Computed values

Q: What does revPBE give for ordered Al₀.₇₅In₀.₂₅ (Pm3̄m, cubic)?
A: The E_f is 0.18 eV per atom.

Q: What does PBEsol give for ordered Sc₀.₆₂₅Al₀.₃₇₅N (Cmm2, orthorhombic)?
A: The E_f is -1.73 eV per atom.

Q: What does MACE-MPA-0 (machine-learned potential) give for PtAuIn₄ (R3̄m, rhombohedral)?
A: The E_f is -0.38 eV per atom.

Q: What does revPBE give for ordered Hf₀.₅Zr₀.₅Si (P2₁/c, monoclinic) (remark: doubtful: it includes the strain energy of another functional's geometry)?
A: The E_f is -0.85 eV per atom.

Task: estimate the PBE+D3(BJ) result for ordered Ga₀.₆Al₀.₄P (Cm, monoclinic).
Answer: E_f -0.47 eV per atom

Task: estimate the MACE-MPA-0 (machine-learned potential) result for Ir₂PdNiSi₂Ge₂ (Pm, monoclinic).
Answer: E_f -0.43 eV per atom

Q: What does PBE+D3(BJ) give for ZnHgSSe (P3m1, trigonal) (remark: doubtful: it includes the strain energy of another functional's geometry)?
A: The E_f is -0.43 eV per atom.

Q: What does MACE-MPA-0+D3(BJ) (machine-learned potential) give for Hf₂AsO₂Br (P2₁, monoclinic)?
A: The E_f is -2.26 eV per atom.

Task: estimate the PBEsol result for TiCoGe (P31m, trigonal).
Answer: E_f -0.67 eV per atom

Task: estimate the r²SCAN result for InGaSeTe (R3m, rhombohedral) (remark: doubtful: it includes the strain energy of another functional's geometry).
Answer: E_f -0.56 eV per atom

Task: estimate the MS2 result for chalcopyrite LiGaTe2 (I-42d) (remark: doubtful: it includes the strain energy of another functional's geometry).
Answer: E_f -0.65 eV per atom

Q: What does PBE give for Nb2WRuN3 (Imm2) (remark: doubtful: it includes the strain energy of another functional's geometry)?
A: The E_f is -0.43 eV per atom.

Q: What does PBEsol give for In₄Ga₄Sb₃AsBi₄ (R3m, rhombohedral) (remark: doubtful)?
A: The E_f is 0.04 eV per atom.

Q: What does PET-OMat-S (machine-learned potential) give for FeCo₂Pt₃ (C2/m, monoclinic)?
A: The E_f is -0.15 eV per atom.

Task: estimate the MACE-MPA-0 (machine-learned potential) result for LaScBiAlO₆ (R3, rhombohedral).
Answer: E_f -2.81 eV per atom

Q: What does LAK give for Ti₂VW₃N₆ (Imm2, orthorhombic) (remark: doubtful: it includes the strain energy of another functional's geometry)?
A: The E_f is -0.99 eV per atom.